Simulation summary

Task: estimate the BEEF-vdW result for C3 V2 W1 (space group Cm) (remark: doubtful: it includes the strain energy of another functional's geometry).
Answer: formation energy per atom -0.1 eV/atom